First-principles data

| compound | space group | case | functional | remark | result |
|---|---|---|---|---|---|
| GeSe in non-crystalline form | - | reaction Ge-Ge + CH3OH → Ge-OCH3 + H-Ge of one molecule with one Ge-Ge bond, d(Ge–Ge) = 2.6 Å for a single typical bond, attacked Ge: 3 Se, 1 Ge, leaving Ge: 2 Se, 1 Ge, at 94/103° to the bond | PBE0-D3(BJ) on r2SCAN+rVV10 geometries | barely checked against measurements; a learned potential made the glass; probably about 0.2 eV too low, to judge by coupled cluster on molecules; the attacked bond doesn't fully break | reaction barrier measured from the free molecule and the empty glass 2.36 eV; activation energy E_a from the lowest-energy pre-reaction state at the bond 2.25 eV |
| aqueous cleavage of the Ti-N bond of Ti(OOH)(OH)2-NHTi(OH)3 (a cluster model of titanium nitride in peroxide) by F⁻ | - | with 3 extra explicit water molecules and 1 M etchant, route where the new group first attaches to the metal | ωB97M-V/SMD//B3LYP-D4 | this method missed its lab check; the metal has fewer neighbors than in many solids, so may react far more easily than its film; the metal may hold too few waters; ωB97M-V's barriers on metals are below measured ones; forms with a further bridge, which can be much lower, were left out | overall free-energy barrier ΔG‡ (25 °C, largest climb from the reactants or any earlier minimum) 21.1 kJ mol⁻¹; lg(k/s⁻¹) per bond from Eyring theory at 25 °C and c(etchant) = 1 mol/L 9.1 |
| ordered Ga0.125Al0.875N | Cm | Ca_Ga center, atomically ordered alloy, each species in equilibrium with its pure elemental phase | hybrid DFT (HSE06) | a lower state may be missing; not checked against measurements | formation energy ΔE_f with the Fermi level at the center of the bandgap 1.51 eV; equilibrium charge state for a mid-gap Fermi level -1 e; formation energy (charge +1, Fermi level at VBM) 2.72 eV; formation energy (charge 0, Fermi level at VBM) 3.10 eV; formation energy (charge -1, Fermi level at VBM) 4.13 eV |
| Si-O scission by HF2⁻ (aqueous, HSQ cluster model SiH(OSiH3)2-OSiH3) | - | 3 additional explicit H₂O, etchant at 1 mol L⁻¹, associative reaction path | PBE0-D3(BJ)/SMD//B3LYP-D4 | this method missed its lab check | ΔG_PC relative to isolated reactants (T = 25 °C) 23.3 kJ mol⁻¹ |
| interstitial H near the interface of orthorhombic HfO2(100) on amorphous Al2O3 | - | 3.6 Å into the amorphous Al2O3 from interface 1, bonded to 1 O at charge +1, bonded to 2 Al at charge -1 | DFT (r2SCAN) | one site in one model; a metastable level in HSE06; includes a wider rearrangement of the stack; the same calculation in HSE06 missed its lab check | E_t − E_V (+1/0, o-HfO2) 4.63 eV |
| the reaction Al(dmap)(CH3)* → Al(dmap)* + CH3* on Al/Cu-terminated θ-CuAl2(101) | - | dmap: 1-dimethylamino-2-propoxide | harmonic transition-state theory on r2SCAN+rVV10//rev-vdW-DF2 | the same calculation in rev-vdW-DF2 missed its lab check on barriers | log10(k_f/s⁻¹) at 200 °C 0.8; log10(k_f/s⁻¹) at 300 °C 2.8; log10(k_f/s⁻¹) at 400 °C 4.2; log10 of the reverse rate constant in s⁻¹ at 300 °C, per site at unit coverages 3.5 |
| C substituting for Si at the metastable form of the coincidence interface of Si-terminated NiSi2(111) with O-terminated α-quartz SiO2(0001) | - | one solute atom per 0.88 nm², matched at 7:4 surface cells, rotated by 19.1°, SiO2 strained by 2.4% and 2.4% | RPBE | not checked against measurements; an idealized interface, with no sites tried inside the SiO2; the partner has distorted; the clean interface may be only metastable | segregation energy from its most stable form, off the lattice sites beside an empty Si site, in bulk NiSi2 (negative if bound) (most stable site) -2.17 eV |
| the aqueous oxidation of the Si-H bond of SiF3-H by H2O2 with HCl | - | 3 further explicit waters, etchant at 1 mol/L, its parts already together, multistep oxidation | LC-ωPBE-D3(BJ)/SMD//B3LYP-D4 | this method missed its lab check | G_rel of the reactant complex (RC) at 25 °C, with the infinitely separated reactants set to zero 29.4 kJ mol⁻¹; ΔG_IM relative to the sum of the isolated reactants (adduct intermediate, T = 25 °C) 45.0 kJ mol⁻¹; Gibbs energy of the second transition state relative to the separated reactants (Si-O forms, H-O forms, Si-H breaks, O-O breaks and H transfer, 25 °C) 111.5 kJ/mol; ΔG_PC relative to isolated reactants (T = 25 °C) -435.3 kJ mol⁻¹ |
| gaseous InMe2(OiPr) | - | name: isopropoxodimethylindium | binary-encounter-Bethe (BEB) theory on Hartree-Fock orbitals with an ωB97M-V threshold | this method missed its lab check | peak total electron-impact ionisation cross-section 20.0 Å² |
| single Si vacancy in the near-interface region of SiO2 on (111)-oriented Si | - | 1.5 Å into the Si from interface 2, at a site bonded to 4 Si | hybrid DFT (HSE06) | one site in one model; one charge is only metastable; the defect moves or rebonds away from this site; includes a wider rearrangement of the stack; this method missed its lab check; includes rebonding | vertical transition level relative to the Si valence band maximum, q = +1 → 0 0.32 eV; reorganization energy in the final charge state, q = +1 → 0 0.40 eV; mass-weighted displacement ΔQ between charge states +1 and 0 26.1 amu^½ Å |
| the reaction MoH2Cp2* → MoHCp2* + H* on Mo(110) precovered with 1.1 (Cp) per nm² | - | 1.75 nm² cell | RPBE//rev-vdW-DF2 | - | TS energy shift, covered minus clean surface, gas-referenced 0.51 eV |
| gas-phase ligand exchange NbH3Cp2 + Al(CH3)3 → NbH3(CH3)Cp + Al(CH3)2Cp | - | - | ωB97X-D3(BJ) | - | entropy of reaction at 298 K and 1 bar 45.2 J/(mol K); zero-point vibrational energy contribution to the heat of reaction -10.9 kJ mol⁻¹ |
| monoclinic HfO2 | P21/c | Mg on Hf's site next to W on Hf's site, charge -1, spin 1/2, about C1 symmetry, nucleus: Mg with 7 O at 2.04 to 2.46 Å, part of the defect, 3.19 Å from the atom with the most spin | hybrid DFT (HSE06) | - | C_Q(²⁵Mg) 5.66 MHz; nuclear quadrupole coupling asymmetry η 0.25; N↑ − N↓ in the atom's Voronoi cell 0.002 electrons; l = 0 projected spin population in the atom's PAW sphere 0.001 electrons |
| amorphous InGaZnO4 | - | one Kr atom, at one cell's lowest site, centred 2.12 Å from the nearest atom of the undisturbed glass, closest contact Kr to Zn 2.74 Å | rev-vdW-DF2 on r2SCAN+rVV10 geometries | not checked against measurements; a learned potential made the glass; bonds of the glass change | binding energy of the dissolved species in the host (free gas as zero, negative if bound) 1.30 eV |
| a-SiO2 with 2.1 OSiMe3/nm² and 2.1 OH/nm² | - | surface C atom (bonded to 3 H, and to C of the adsorbate; level with the adsorbate-free surface's top heavy atom) beside reacted CO (turned into C2H3O (with CH3 from the slab, on Si)), surface coverage 0.69 nm⁻² | r2SCAN ΔSCF on r2SCAN+rVV10 geometries | its lab check passed, but had no case like this; one small patch, and a learned potential made the glass; the surface is metastable, as it has a lower form; other products may be lower | C 1s core ionization energy (relative to the vacuum level of the surface with no adsorbate, calibrated using one experimental peak) 289.65 eV |
| wurtzite AlN | P63mc | Hf on Al's site next to Hf on Al's site, charge -2, atom: Hf with 5 N at 2.04 to 2.86 Å, part of the defect | PBEsol ΔSCF on r2SCAN geometries | such values missed their lab check, which had only other elements; the frozen core may make Hf's shifts 10 to 20% too large | Hf 4f binding energy minus that of hafnium substituting for aluminum in charge state +1 -3.66 eV |